Computed values

Compound  Symmetry  System  Method  Remark  Result
Ga$_{2}$O$_{3}$(010) (β phase, bare surface)  -  top Ga atom (originally bonded to 3 O) carrying 3 tfac (the surface has 3 H on its O atoms; tfac = trifluoroacetylacetonate), 1.37 nm² supercell  r2SCAN+rVV10  a state may be metastable; crowded by its periodic images; the surface is metastable, as it has a lower form  Bader charge of the Ga atom 2.07 e; Q$_{Bader}$(ligands, total) -2.11 e; distance the Ga atom is displaced outwards 1.82 Å; shortest Ga-surface bond distance, d$_{min}$ 1.90 Å; N$_{b}$(Ga–surface), remaining 2
GaF$_{3}$(01$\bar{1}$2) surface at a six-coordinate site  -  top Ga atom (originally bonded to 6 F) carrying 3 CH3 (the surface has 3 F fewer), 2.01 nm² supercell  r2SCAN+rVV10  a state may be metastable  Bader charge of the Ga atom 1.54 e; Q$_{Bader}$(ligands, total) -0.83 e; distance the Ga atom is displaced outwards 1.67 Å; shortest Ga-surface bond distance, d$_{min}$ 1.93 Å; N$_{b}$(Ga–surface), remaining 1
α-Al2O3  R-3c  Ga on Al's site  r²SCAN  -  Bader charge on Ga for defect charge state q = 0 2.02 e; Bader charge on Ga for defect charge state q = -2 0.80 e
Al$_{7}$ScN$_{8}$  Cm  Ga$_\text{Sc}$, ordered alloy  r²SCAN  -  Bader charge on Ga for defect charge state q = 0 1.66 e
ferroelectric LiNbO3  R3c  Ga on Nb's site  r²SCAN  -  Bader charge on Ga for defect charge state q = +4 1.96 e; Bader charge on Ga for defect charge state q = +3 1.99 e; Bader charge on Ga for defect charge state q = +2 2.03 e; Bader charge on Ga for defect charge state q = -2 2.04 e
adsorbate-free InN(11$\bar{2}$0)  -  reaction Ga (adatom) + In (top layer) → Ga (top layer) + In (adatom) (incorporation of an adatom), 1.40 nm² supercell  r2SCAN+rVV10  -  Bader charge of the Ga atom (as an adatom) 0.59 e
rutile TiO2  P42/mnm  Ga on Ti's site  r²SCAN  -  Bader charge on Ga for defect charge state q = +1 2.06 e; Bader charge on Ga for defect charge state q = -1 2.06 e
β-Si3N4  P63/m  Ga on Si's site  r²SCAN  -  Bader charge on Ga for defect charge state q = 0 1.78 e; Bader charge on Ga for defect charge state q = -1 1.78 e
tetragonal PbTiO3  P4mm  Ga on Ti's site  r²SCAN  -  Bader charge on Ga for defect charge state q = -1 1.97 e
rutile GeO$_{2}$  P4$_{2}$/mnm  Ga$_\text{Ge}$  r²SCAN  -  Bader charge on Ga for defect charge state q = -1 2.08 e
MgAl2O4 spinel  Fd-3m  Ga on Mg's site  r²SCAN  -  Bader charge on Ga for defect charge state q = +1 1.96 e
ferroelectric LiTaO3  R3c  Ga on Ta's site  r²SCAN  -  Bader charge on Ga for defect charge state q = +4 1.97 e; Bader charge on Ga for defect charge state q = +3 1.97 e; Bader charge on Ga for defect charge state q = -2 2.05 e
adsorbate-free AlN(11$\bar{2}$0)  -  reaction Ga (adatom) + Al (top layer) → Ga (top layer) + Al (adatom) (incorporation of an adatom), 1.07 nm² supercell  r2SCAN+rVV10  includes a rearrangement of the surface  Bader charge of the Ga atom (as an adatom) 0.06 e; Bader charge of the Ga atom (in the top layer) 1.15 e
GeSi$_{3}$  P$\bar{4}$m2  Ga$_\text{Si}$, ordered alloy, 2g site coordinated by 2 Si and 2 Ge, mean distance 2.38 Å  r²SCAN  may be far off, from a poor partition  Bader charge on Ga for defect charge state q = -1 0.27 e
Si  -  Ga$_\text{Si}$  r²SCAN  may be far off, from a poor partition  Bader charge on Ga for defect charge state q = 0 0.16 e; Bader charge on Ga for defect charge state q = -1 0.16 e
2H-MoS$_{2}$  -  Ga$_\text{Mo}$  r2SCAN+rVV10  -  Bader charge on Ga for defect charge state q = 0 1.30 e; Bader charge on Ga for defect charge state q = -2 1.32 e; Bader charge on Ga for defect charge state q = -3 1.33 e